With r²SCAN, we obtain for the Y-Fe-Co-Al compound Y2FeCoAl4 (space group #38) a magnetic moment of 0.00 μ_B/atom.

Calculations on CrTi2Te6 (space group P-3m1) with r²SCAN+rVV10 yield a magnetic moment of 0.28 μ_B/atom.

With r²SCAN, we obtain for the U-Ni-Ru-Al compound U3NiRu2Al3 (space group #189) a magnetic moment of 0.00 μ_B/atom.

Calculations on the Ru-Cr-Al compound Ru2CrAl (space group #123) with r²SCAN yield a magnetic moment of 0.00 μ_B/atom.

Calculations on LaPuO2Te (space group I4mm) with r²SCAN yield a magnetic moment of 1.00 μ_B/atom.

With r²SCAN+U, we obtain for the gallium tungsten molybdenum oxide GaWMoO6 (space group #7) a magnetic moment of 0.00 μ_B/atom.

With r²SCAN, we obtain for EuNaO7P2 (space group #14) a magnetic moment of 0.00 μ_B/atom.

With r²SCAN+U+rVV10, we obtain for the manganese chromium chloride MnCrCl6 (space group #5) a magnetic moment of 0.00 μ_B/atom.

Calculations on FeNiPt2 (space group Cmmm) with r²SCAN yield a magnetic moment of 1.26 μ_B/atom.

Calculations on the Zr-Ti-Al compound ZrTi2Al (space group #63) with r²SCAN yield a magnetic moment of 0.00 μ_B/atom.

With r²SCAN+U, we obtain for the bismuth manganese fluoride Bi2MnF8 (space group #12) a magnetic moment of 0.00 μ_B/atom.

Calculations on KMnVS3 (space group Cmcm) with r²SCAN yield a magnetic moment of 0.00 μ_B/atom.

With r²SCAN, we obtain for MnRh6Ga5 (space group Cmmm) a magnetic moment of 0.39 μ_B/atom.

With r²SCAN, we obtain for the molybdenum chromium boride Mo2CrB2 (space group #71) a magnetic moment of 0.03 μ_B/atom.

With r²SCAN+U, we obtain for the manganese chromium niobium oxide MnCr2NbO8 (space group #65) a magnetic moment of 0.00 μ_B/atom.

Calculations on Ag2MgMnO4 (space group P2/m) with r²SCAN+U yield a magnetic moment of 0.00 μ_B/atom.